First-principles data

MgO₃Zn₂ (P2₁/m, no. 11); GGA-PBE; enthalpy of formation: -1.7 eV atom⁻¹
SrCaAsBr (P4/mmm); r²SCAN; enthalpy of formation: -1.8 eV atom⁻¹
AlB₅N₆ (P-6m2, no. 187); DFT-LDA (remark: doubtful: it includes the strain energy of another functional's geometry); enthalpy of formation: -1.0 eV atom⁻¹
PdPtTe₄ (P2₁/c, no. 14); DFT-LDA; enthalpy of formation: -0.2 eV atom⁻¹
Bi₃Ga₂SbTl₂ (Pm, no. 6); GGA-PBE (remark: doubtful: it includes the strain energy of another functional's geometry); enthalpy of formation: 0.1 eV atom⁻¹
ZnBi2SiO6 (R3); r²SCAN (remark: doubtful: it includes the strain energy of another functional's geometry); enthalpy of formation: -1.8 eV atom⁻¹
bismuth tantalate (I4₁/amd, no. 141); SevenNet-0 (machine-learned potential); enthalpy of formation: -2.2 eV atom⁻¹
InSbSe₃, two-dimensional structure; SevenNet-l3i5 (machine-learned potential); enthalpy of formation: -0.4 eV atom⁻¹
barium hydride chloride (P6₃/mmc, no. 194); GGA-PBE; enthalpy of formation: -1.6 eV atom⁻¹
AgCoF₁₁Ti₂ (C2/m, no. 12); PBE+U; enthalpy of formation: -3.1 eV atom⁻¹
HfNiSi₂ (P4/mmm, no. 123); r²SCAN; enthalpy of formation: -0.4 eV atom⁻¹
HfN₃VZr (P-3m1, no. 164), P-3m1 atomic arrangement with 33% mixed pairs; DFT-LDA; enthalpy of formation: -1.9 eV atom⁻¹
ordered AlP₀.₆As₀.₄ (R3m, no. 160); GGA-PBE; enthalpy of formation: -0.6 eV atom⁻¹
C₂TaZr (P4/mmm, no. 123); TPSS; enthalpy of formation: -0.9 eV atom⁻¹
In2AlAs3 (C222); GGA-PBE (remark: doubtful: it includes the strain energy of another functional's geometry); enthalpy of formation: -0.3 eV atom⁻¹
ordered Hf₀.₂₅Ti₀.₇₅N (Cmmm, no. 65); GGA-PBEsol (remark: doubtful: it includes the strain energy of another functional's geometry); enthalpy of formation: -1.9 eV atom⁻¹
Ge₂NiO₆Zn (C2/c, no. 15); PBE+U; enthalpy of formation: -1.9 eV atom⁻¹
lithium chloride (I4/mmm, no. 139); DFT-LDA; enthalpy of formation: -2.0 eV atom⁻¹; vs experimental value: LiCl (cubic, Fm-3m): formation enthalpy -408.4 kJ/mol (298 K)
S₂Se₂TaW (P3m1, no. 156); DFT-LDA (remark: doubtful: it includes the strain energy of another functional's geometry); enthalpy of formation: -0.9 eV atom⁻¹
ordered Si₀.₅Sn₀.₅ (P6₃mc, no. 186); WC; enthalpy of formation: 0.1 eV atom⁻¹
Mo6LaSe8 (R-3); GGA-PBE; enthalpy of formation: -0.8 eV atom⁻¹
K2OsCl3Br3 (Fmm2); MACE-MPA-0 (machine-learned potential); enthalpy of formation: -1.2 eV atom⁻¹
MoSi₄TaV₂ (Pmm2, no. 25); GGA-PBEsol; enthalpy of formation: -0.4 eV atom⁻¹
Hf₃O₈Sn (Amm2, no. 38); GGA-PBEsol; enthalpy of formation: -3.1 eV atom⁻¹
GeSiC2 (P63mc); GGA-PBE; enthalpy of formation: 0.1 eV atom⁻¹
ordered Cd₀.₂Zn₀.₈S (R3m, no. 160); r²SCAN (remark: doubtful: it includes the strain energy of another functional's geometry); enthalpy of formation: -0.9 eV atom⁻¹
Al₂PtTi (Pmc2₁, no. 26); DFT-LDA (remark: doubtful: it includes the strain energy of another functional's geometry); enthalpy of formation: -0.6 eV atom⁻¹
Hf3ZrO8 (P1); r²SCAN; enthalpy of formation: -3.8 eV atom⁻¹
Ge2SbGaS5 (P3m1); LAK (remark: doubtful: it includes the strain energy of another functional's geometry); enthalpy of formation: -0.3 eV atom⁻¹
ordered In₀.₂Ga₀.₄Al₀.₄As (Cm, no. 8); DFT-LDA; enthalpy of formation: -0.4 eV atom⁻¹
O₈ScTa₂Y (P2, no. 3); r²SCAN; enthalpy of formation: -3.5 eV atom⁻¹
Pb2HfTiO6 (P4/mmm); GGA-PBE; enthalpy of formation: -2.4 eV atom⁻¹